DFT results

With DFT-LDA, we obtain for the neutral point defect V_Ta in a sheet of TaS₂ (supercell of 36 atoms) a D(E) averaged from about 0.4 eV below to about 0.4 eV above EF of 0.364 states/eV per atom.

Calculations on the neutral point defect V_Mo (site 1 of 5) in ordered W₀.₁₂₅Mo₀.₈₇₅N [Pmm2] (supercell of 32 atoms) with GGA-PBEsol yield a D(E) averaged from about 0.4 eV below to about 0.4 eV above EF of 0.369 states/eV per atom.